Calculated properties

1. SrLiN (I4mm): WC (remark: without LO-TO splitting) highest phonon wavenumber at q = 0 (without LO–TO splitting) 572 cm⁻¹